Calculated properties

When a film, in (001) orientation, of Lu1 Sn2 (about 8 Å thick, with scandium in place of the outermost lutetium) is calculated with GGA-PBEsol, the density of states within about 0.2 eV of the Fermi energy is 0.547 states/eV per atom.
We ran HISS on the (100) surface of Zr2Sn (space group Pnma) (8.9 Å film) and found that its density of states within about 0.2 eV of the Fermi energy is 0.792 states/eV per atom.